First-principles data

Ta2Nb2Fe (space group I4/mmm)
functional: GGA-PBEsol
remark: doubtful: it relaxed to a cell whose proportions differ from the given one's by over 8%
V/N: 16.0 A^3/atom

SrCu2Te2 (space group I4/mmm)
functional: BLYP
V/N: 26.7 A^3/atom